Within PBEsol on rescaled r2SCAN geometries, one Cl atom captured by the Si monovacancy in tetragonal WSi2 [I4/mmm] (5 W and 5 Si around the Cl atom, energy to form the vacancy counted, Cl2 gas as the Cl source, removed Si placed in a pure Si reservoir) (remark: not checked against measurements; vacancy energies converge slowly with the cell's size in this crystal) is found to have a solution energy E_sol excluding zero-point energy of 3.73 eV and a solution energy including r2SCAN zero-point energy of 3.76 eV. Nb_Ti in hexagonal Ti3SiC2 [P63/mmc] (most favorable crystallographically distinct site) was studied in PBEsol on r2SCAN geometries (remark: not checked against measurements), where its heat of solution of niobium (references: bulk Nb and bulk Ti) equals 0.33 eV. Within PBEsol on r2SCAN geometries, Cd_Zr in cubic ZrC [Fm-3m] (remark: not checked against measurements) is found to have a heat of solution of cadmium (references: bulk Cd and bulk Zr) of 7.01 eV. Os on Al's site in PtAl2 [Fm-3m] (rich limits set by the pure elements or spontaneous vacancies, ignoring other compounds) was studied in PBEsol on r2SCAN geometries (remark: not checked against measurements), where its Os impurity formation energy in the Pt-rich limit, referenced to bulk Os equals 1.47 eV and its Os impurity formation energy in the Al-rich limit, referenced to bulk Os equals 2.77 eV.